tetragonal AgB2Ir2 in No. 139 by r²SCAN → shear modulus G 97.1 GPa, modulus of elasticity 250 GPa, Poisson's ratio 0.29, crystal density 14.1 g/cm^3, bulk modulus B 197 GPa, A^U 0.29
orthorhombic Ba2BiO5Zn in No. 36 by r²SCAN → elastic modulus c44 36.6 GPa, elastic modulus c55 30.3 GPa, elastic modulus c66 41.5 GPa
tetragonal ordered Mg2.5Zn0.5Ga2 in No. 123 by r²SCAN → hyperbolic window width 0.00 eV, average imaginary part of the interband relative permittivity (800–2500 nm) 37
TmAgSn in P-62m by r²SCAN → density of states at the Fermi level with spin-orbit coupling 0.13 per eV per atom
BaCuBSe3 in C2/m by r²SCAN+rVV10 shifted to the HSE06 gap → n∞ 2.53, optical dielectric constant 6.42, real refractive index (589 nm) 2.71, Δn(λ → ∞) 0.393, Δn at 589 nm 0.429, direct optical absorption onset E_onset at 1 μm⁻¹ 1.61 eV
tetragonal AsBaBiCa2 in No. 99 by r²SCAN+rVV10 → principal EFG component Vzz at the Ba site -6.72 ×10²¹ V/m², ηQ(Ba) 0.00, Ba quadrupolar coupling constant CQ (absolute value) 38.4 MHz, highest pure quadrupole resonance frequency of barium 19.2 MHz, principal EFG component Vzz at the Ca site -4.92 ×10²¹ V/m², ηQ(Ca) 0.22
MnFeAs4 in P2/m by r²SCAN → Mn 3d projected DOS at the Fermi level (states/eV per Mn atom) 0.19, Fe 3d projected DOS at the Fermi level (states/eV per Fe atom) 0.11, As 4s projected DOS at the Fermi level (states/eV per As atom) 0.005, As 4p projected DOS at the Fermi level (states/eV per As atom) 0.046
cubic CuHfMgRh in No. 216 by r²SCAN → Drude plasma frequency 5.57 eV, root mean square (RMS) electron velocity on the Fermi surface 5.55 ×10⁵ m/s, bulk resistivity × electron mean free path 9.06 ×10⁻¹⁶ Ω m²